Calculated properties

* C at the Σ19 symmetric tilt GB with boundary plane (116) and tilt axis [1-10] in bcc Mo, interstitial occupancy, solute areal density of 1.63×10¹⁴ cm⁻²: r2SCAN meta-GGA minimum C-Mo internuclear distance 2.13 Å, net Bader charge of the C solute atom -1.53 e, normal expansion relative to the clean grain boundary 0.01 Å